Simulation summary

Task: estimate the r2SCAN+D4 result for ZnSb2Te4 (space group R-3m).
Answer: modulus of rigidity 8 GPa and Young's modulus 23 GPa

Q: What does r2SCAN give for Co₃Mg₂Si (space group P6₃/mmc)?
A: The modulus of rigidity is 81 GPa and the Young's modulus is 200 GPa.